DFT-HSE06 run on a Si dangling bond (backed by three O) near the interface of SiO2 on Si0.75Ge0.25(001) strained to Si, 3.6 Å into the amorphous SiO2 from interface 2 (remark: one site in one model; one charge is only metastable; this method missed its lab check) finished: ε_vert(-1→0) − E_VBM(Si0.75Ge0.25) = 0.29 eV, Franck-Condon shift in the final state of the -1 → 0 charge transition = 1.31 eV, ΔQ (0/-1) = 2.1 amu^½ Å
DFT-HSE06 run on a Si vacancy near the interface of pseudomorphic Si0.75Ge0.25 on Si(001), 3.4 Å into the Si from interface 1, at a site bonded to 4 Si (remark: one site in one model; a nearby site is lower; a lower state of another sort isn't counted; this method missed its lab check) finished: ε_vert(0→-1) − E_VBM(Si0.75Ge0.25) = 0.69 eV, Franck-Condon shift in the final state of the 0 → -1 charge transition = 0.22 eV, ε_vert(-1→0) − E_VBM(Si0.75Ge0.25) = 0.32 eV, Franck-Condon shift in the final state of the -1 → 0 charge transition = 0.14 eV, ΔQ (0/-1) = 3.5 amu^½ Å